Computed values

Formula; Symmetry; System; Theory; Remark; Result
InGaZnO₄ in a low-density amorphous state at 5.24 g/cm³; -; "O atom (bonded to 2 Ga and 1 Zn; 3.43 Å from the defect) at an O vacancy (charge +2; the missing O was bonded to 2 Ga and 1 Zn; nearest metals Ga at 2.3 Å, Ga at 2.8 Å, Zn at 3.4 Å and In at 4.0 Å)"; DFT-r2SCAN; "not checked against measurements; a learned potential made the glass; without the cell's charged background, about 0.2 eV higher per unit of positive charge; with the core hole its sign may differ"; "O 1s BE shift (initial state only) vs. mean O BE of the defect-free film 0.57 eV; initial-state ΔBE(O 1s) vs. the same atom without the defect 0.59 eV"
C at the Rh/β-Si₃N₄ coincidence phase boundary, (111) plane of Rh against (0001) plane of β-Si₃N₄; -; one solute atom per 1.56 nm², with Si₃N₄ strained 2% and 2% to fit a 25:3 surface-cell match at 30° rotation; DFT-PBEsol; "the same calculation in r2SCAN missed its lab check; an idealized interface, with no sites tried inside the Si3N4; includes a transfer of charge that parted faces wouldn't have"; Rice-Wang change in cleavage work per impurity atom (negative when embrittling), impurity left on the Si₃N₄ side of the cleaved interface 1.31 eV
Mo (110), bare; -; "reaction Mo(cht)(CO)3 → Mo(cht)(CO)2* + CO* (Mo(cht)(CO)3 = tricarbonyl(cycloheptatriene)molybdenum) at a full inhibitor layer of 3-hexyne (bound by hexyne → C6H9* + ½ H2; 3.3 per nm²), surface cell area 1.54 nm²"; r2SCAN+rVV10; "not checked against measurements; a spectator ligand has slipped on or left its metal; an unconfirmed saddle"; "energy of the transition state with respect to the separated reactants 1.49 eV; activation energy Ea referenced to the adsorbed state 2.18 eV; TS energy on the inhibited surface relative to that on the uninhibited surface, each at its best site 7.09 eV"
amorphous In-Ga-Zn oxide (In:Ga:Zn = 3:1:2); -; "O atom (bonded to 3 In and 1 Zn; 2.72 Å from the defect) at an O vacancy (charge +2; the missing O was bonded to 1 In and 3 Zn; nearest metals Zn at 2.2 Å, In at 2.3 Å, Zn at 2.5 Å, Zn at 2.5 Å and Zn at 3.4 Å)"; LAK on r2SCAN geometries; "such values missed their lab check; a learned potential made the glass"; ¹⁷O NMR quadrupolar coupling parameter C_Q -4.09 MHz
reactant complex of the gas-phase reaction Ru(C2H5)Cp(CO) + SiH3OH → RuH(OSiH3)(C2H5)Cp(CO); -; "singlet; second reactant: a molecular model of a lone silanol, in its smallest model; surface modeled: silica"; PW6B95-D3(BJ)//ωB97X-D3(BJ); not checked against measurements; H − H(separated reactants) at 298 K -29.3 kJ mol⁻¹
diamond cubic Si; Fd-3m; Cl on Si's site, net spin 0 μB at charge +1 and 1 μB at charge 0; DD-r2SCAN; "the spin is unsure; may be a broken-symmetry spin state; such values missed their lab check"; "vertical emission energy for radiative electron capture at charge state +1 0.35 eV; vertical photoionisation energy for electron release from charge state 0 0.67 eV; vertical emission energy for radiative capture of a hole by the defect in charge state 0 0.48 eV; vertical excitation energy from the VBM to the defect level, initial charge state +1 0.80 eV"
free-standing (001) slab of polar orthorhombic (Pca21) HfO₂ with 6 cation layers; -; polar c axis, 3 H₂O adsorbed on each surface per 26 Å² cell, surfaces labeled by the as-cut polarization; r2SCAN on r2SCAN+rVV10 geometries; "not checked against measurements; the film left that phase as it relaxed, and what it became depends on the search"; "surface excess energy per unit area relative to the parent crystal and gaseous H₂O at 0 K, averaged over both sides -0.406 J m-2; E_form from bulk monoclinic P21/c and free molecular H₂O at 0 K -49.1 meV per cation"
hydroxylated α-cristobalite SiO₂(101) (single silanols, 4.9 OH/nm²); -; "surface O atom (bonded to Si, and to Si of the adsorbate; 0.4 Å below the adsorbate-free surface's top heavy atom) beside the adsorbed product of the step O-SiCl3* + H2O → O-SiCl2(OH)* + HCl (earlier: SiCl4 binds at O-H and loses Cl as HCl), θ = 0.61 nm⁻²"; r2SCAN on r2SCAN+rVV10 geometries; the product may have lower forms; "ground-state Bader charge of O -1.63 e; final-state Bader charge of O, including the core-hole charge -0.92 e"
SiCl₂I₂* -> SiClI₂* + Cl* on δ-Ni₂Si(100) with Ni termination, in the b < a < c setting; -; -; r2SCAN+rVV10//rev-vdW-DF2; "not checked against measurements; a bond is so stretched that an adsorbate may be little more than its pieces"; ΔrE for separately adsorbed species -1.64 eV
Ru (0001), bare; -; "reaction HfCl4 → HfCl3* + Cl* at a full inhibitor layer of 1-hexyne (bound by BuCCH → C6H9* + ½ H2; 6.3 per nm²), 1.57 nm² periodic slab, gas held at 10 Pa"; transition-state theory on optB88-vdW//r2SCAN+rVV10; "not checked against measurements; from a constrained structure, not a true saddle; the inhibitors move aside, over an unknown barrier; with estimated vibrations"; "Arrhenius parameter Ea for the rate constant from the adsorbed state at 250 °C 6.49 eV; log10[k(250 °C)/s⁻¹] for the adsorbed precursor state reacting -50.5; log10 of the reaction probability per surface collision at 250 °C -63.7"
polar o-ZrO₂ with 6.25% of the cations replaced by Al and 1.56% of the O sites left vacant as compensation; -; biaxially strained (-2%) (001) film, single Zr₃₀Al₂O₆₃ SQS, coherent polarization reversal through the tetragonal structure; r2SCAN+rVV10; not checked against measurements; "transition-state energy for polarization switching, relative to the initial polar state 51.2 meV per formula unit; E_reversed − E_initial (dopants fixed in place) 43.6 meV per formula unit; spontaneous polarisation along c, taken as half the switched charge 50.0 μC cm⁻²"
aluminum (Al); #225; [112̄] shear on (111) at fixed hydrostatic p = 4 GPa, other σij relaxed, σ and ε taken with respect to the unsheared state at p; DFT-r2SCAN; -; "Cauchy shear stress at 1.4% shear strain 0.67 GPa; Cauchy shear stress at 3.5% shear strain 1.64 GPa; Cauchy shear stress at 7% shear strain 3.05 GPa; Cauchy shear stress at 10.5% shear strain 3.93 GPa; Cauchy shear stress at 14% shear strain 4.44 GPa"
zinc blende indium(III) arsenide; #216; gold interstitial defect (Auᵢ), under the most favourable growth conditions for the dopant, Δμ_Au = 0 eV relative to the elemental phase; r2SCAN+rVV10 with HSE06 band edges + a hydrogenic model with r2SCAN's band mass; "a lower state may be missing; not checked against measurements"; charge-state 0 formation energy (EF at the VB maximum) 1.49 eV
gaseous ZrMeCl; -; name: chloro(methyl)zirconium; ωB97M-V//ωB97X-D3(BJ); "a ground state's spin is unsure; not a one-electron transition, so may not be a spectrum's first strong band"; "Zr 4d contribution to the hole orbital after ionisation without geometry relaxation 91 %; fraction of the vertically ionized orbital outside the occupied free-atom shells 7 %; r.m.s. radius of the orbital that loses an electron on vertical ionisation 1.4 angstrom"
free pair of neutral magnesium and chlorine atoms; -; lowest-lying state found, central collision (b = 0), energy in the centre-of-mass frame; scalar-relativistic r2SCAN; not checked against measurements; "distance of closest approach at 1 eV 1.631 angstrom; distance of closest approach at 3 eV 1.559 angstrom; distance of closest approach at 10 eV 1.402 angstrom; distance of closest approach at 30 eV 1.171 angstrom; distance of closest approach at 100 eV 0.846 angstrom; distance of closest approach at 300 eV 0.609 angstrom"
polar orthorhombic Hf₀.₅Zr₀.₅O₂(001) thin film (space group Pca2_1) with copper (001) top and bottom electrodes shorted together; -; tFE = 8 cation layers, ordered alloy, Cu (FCC) strained to match the FE, single domain, abrupt metal/FE interfaces, P = 0 for cubic fluorite; r2SCAN+rVV10; "this method missed its lab check; includes any change in the interface's bonding"; "n-type Schottky barrier for P away from the electrode relative to P toward it -0.08 eV; electron barrier for polarization away from the electrode minus that for polarization toward it, with the difference scaled to a thick film -0.07 eV; λ_eff of the electrode/film interface -0.006 angstrom"